As4S3O (P1) | r²SCAN+D3(BJ) | cell volume per atom 22.3 A^3/atom
cubic Cs1 Li1 O4 Se1 (F-43m), (110) face, film thickness 14.4 Å | HSE06 | electron affinity (EA) 2.05 eV
rhombohedral C8 Hf7 Ti1 (R-3m) | SG4 | electronic density of states near the Fermi level (within about 0.4 eV) 0.154 states/eV per atom
monoclinic Ag2 Al1 Co3 (C2/m), (100) face, film thickness 12.2 Å | PBEsol | workfunction 4.35 eV
hexagonal Co2 Ni1 Ru1 (P-6m2) | r2SCAN | electronic density of states near the Fermi level (within about 0.2 eV) 0.981 states/eV per atom | Fermi velocity averaged over the Fermi surface 3.153 10⁵ m/s | spin polarisation near the Fermi level -16.36 % | highest spin magnetic moment among all atomic sites 1.943 Bohr magnetons
tetragonal Ga4 Mn2 Y1 (I4/mmm), (101) face, film thickness 4.0 Å | r2SCAN | workfunction 4.59 eV
monoclinic Cd3 Hg1 S8 Zn4 (Pm), neutral Hg_Zn defect (site 3 of 4), vs. pure elements, 32 atoms/cell | SevenNet-l3i5+D3(BJ) (machine-learned potential) | defect formation enthalpy ΔHf 1.21 eV
TaNi14Zn (P4/mmm), neutral Ta-on-Ni antisite (site 2 of 5), 32-atom cell | PBEsol (remark: doubtful) | total spin moment ms of the cell 6.678 Bohr magnetons